DFT results

Compound	System	Functional	Remark	ΔEB(Ni 2p3/2) relative to the substrate line [eV]
clean NiSi(010) slab (Miller indices referred to the Pnma cell with b shortest)	surface Ni atom (bonded to 4 Si, and to C and Zn of the adsorbate; 0.3 Å above the adsorbate-free surface's top heavy atom) beside intact adsorbed ZnMe2, 0.89 nm⁻² coverage	RPBE ΔSCF on r2SCAN+rVV10 geometries	its lab check passed, but had no case like this; the thin slab distorts; the surface is metastable, as it has a lower form; at best metastable, as a reacted form is lower	-0.84